DFT results

KMo(SO₄)₂ in P3̄, trigonal
functional: r2SCAN+U
density of states effective mass for electrons: 11 m0
conduction band effective density of states Nc at room temperature: 8.9e+20 per cm³
E(next same-spin CB) − E(lowest CB): 0.00 eV
energy separation to the opposite-spin conduction band minimum: 0.18 eV
effective mass of a hole (m*h): 25 m0
hole density-of-states effective mass: 18 m0

pentasodium aluminate in Pmmn, orthorhombic
functional: r2SCAN meta-GGA
density of states effective mass for electrons: 0.42 m0
conduction band effective density of states Nc at room temperature: 6.9e+18 per cm³
spacing of the two lowest CBs: 2.49 eV
effective mass of a hole (m*h): 7.6 m0
hole density-of-states effective mass: 7.6 m0
effective valence band density of states (300 K): 5.2e+20 per cm³

FeAlO(PO4) in P21/c
functional: r2SCAN+U
density of states effective mass for electrons: 0.93 m0
conduction band effective density of states Nc at room temperature: 2.2e+19 per cm³
E(next same-spin CB) − E(lowest CB): 0.17 eV
hole density-of-states effective mass: 26 m0
effective valence band density of states (300 K): 3.4e+21 per cm³
ΔE to next VB (same spin): 0.06 eV

cadmium thorium vanadium oxide CdThV₂O₈ in I4̄m2, tetragonal
functional: r2SCAN meta-GGA
density of states effective mass for electrons: 1.5 m0
conduction band effective density of states Nc at room temperature: 4.7e+19 per cm³
spacing of the two lowest CBs: 0.10 eV
effective mass of a hole (m*h): 4.9 m0
hole density-of-states effective mass: 7.1 m0
effective valence band density of states (300 K): 4.8e+20 per cm³

zinc-blende aluminum nitride
functional: r2SCAN meta-GGA
density of states effective mass for electrons: 0.80 m0
conduction band effective density of states Nc at room temperature: 1.8e+19 per cm³
effective mass of a hole (m*h): 1.4 m0
hole density-of-states effective mass: 8.5 m0
effective valence band density of states (300 K): 6.2e+20 per cm³
energy separation between the two highest valence bands: 0.00 eV

T-yttrium niobate
functional: r2SCAN meta-GGA
density of states effective mass for electrons: 9.3 m0
conduction band effective density of states Nc at room temperature: 7.2e+20 per cm³
spacing of the two lowest CBs: 0.00 eV
effective mass of a hole (m*h): 2.8 m0
hole density-of-states effective mass: 5.5 m0
effective valence band density of states (300 K): 3.2e+20 per cm³

rubidium holmium thulium selenide Rb₄HoTm₃Se₈ in R3̄m, rhombohedral
functional: r2SCAN+rVV10
density of states effective mass for electrons: 1.2 m0
conduction band effective density of states Nc at room temperature: 3.5e+19 per cm³
spacing of the two lowest CBs: 0.00 eV
effective mass of a hole (m*h): 0.69 m0
hole density-of-states effective mass: 1.4 m0
effective valence band density of states (300 K): 4.2e+19 per cm³

thallium copper protactinium telluride TlCuPaTe₃ in Cmcm, orthorhombic
functional: r2SCAN+rVV10
density of states effective mass for electrons: 7.8 m0
conduction band effective density of states Nc at room temperature: 5.5e+20 per cm³
E(next same-spin CB) − E(lowest CB): 0.00 eV
hole density-of-states effective mass: 25 m0
effective valence band density of states (300 K): 3.2e+21 per cm³
ΔE to next VB (same spin): 0.00 eV